- Ca3NiZn3 (space group C2/m): r2SCAN imaginary part of the interband dielectric function at 0.5 eV 84, imaginary part of the interband dielectric function at 0.75 eV 42, imaginary part of the interband dielectric function at 1 eV 31, imaginary part of the interband dielectric function at 1.25 eV 22, imaginary part of the interband dielectric function at 1.5 eV 19, imaginary part of the interband dielectric function at 2 eV 11